1. β-plumbic oxide (P4$_2$/mnm), -0.75% strain applied along the [100] axis: HSE06 hybrid DFT calculated band gap 0.35 eV; vs measured: unstrained PbO2 (β, P42/mnm): optical gap 1.7 eV
2. lanthanum oxide iodide (P4/nmm): r²SCAN+D3(BJ) formation enthalpy -3.26 eV per atom
3. RhCo$_3$Si$_8$ (Pm-3m): GGA-PBEsol V/N 13.1 Å³/atom
4. Al$_3$Ga$_4$Ba$_4$Si (I-42m): r2SCAN meta-GGA (remark: doubtful) average DOS within approximately ±0.4 eV of the Fermi level 0.385 states/eV per atom, BaGaAl–BaGaSi mixing energy (P4/nmm endmembers as reference) 17.95 meV/atom
5. GaRbBr$_3$ (C2/m): r²SCAN+D3(BJ)-ATM relative permittivity ε$_r$ (electronic contribution, averaged over directions) 2.867, n$_∞$ (orientational average) 1.693
6. RbZnAs (P4/nmm): r²SCAN0 calculated band gap 1.51 eV
7. CrRh5 (Cmmm): DFT-LDA magnetic moment 0.09 μB/atom
8. Ag$_3$Ni$_2$ (R-3m): r2SCAN meta-GGA mass per unit volume 10.05 g/cc, mean nearest-neighbour (NN) spacing 2.678 angstrom, unit cell dimension a 2.753 angstrom, lattice constant c 33.30 angstrom, mean distance d$_{avg}$ of the 12 nearest atoms from the Ag site 2.760 angstrom